Calculated properties

RhF3 (Fd-3m) was studied in r2SCAN, where its mean Bader basin volume (Rh) equals 12.1 Å³ and its mean Bader basin volume (F) equals 13.5 Å³.
KMnThSe₄ (P2₁/m) was studied in r2SCAN+rVV10, where its mean Bader basin volume (K) equals 21.5 Å³, its mean Bader basin volume (Mn) equals 13.7 Å³, its mean Bader basin volume (Th) equals 21.6 Å³ and its mean Bader basin volume (Se) equals 33.7 Å³.
Within r2SCAN, TaNbGe (Fmmm) is found to have a mean Bader basin volume (Ta) of 17.2 Å³, a mean Bader basin volume (Nb) of 16.1 Å³ and a mean Bader basin volume (Ge) of 17.4 Å³.
Yb₂Co₃O₈ (C2) was studied in r2SCAN+U, where its mean Bader basin volume (Yb) equals 12.7 Å³, its mean Bader basin volume (Co) equals 7.1 Å³ and its mean Bader basin volume (O) equals 11.7 Å³.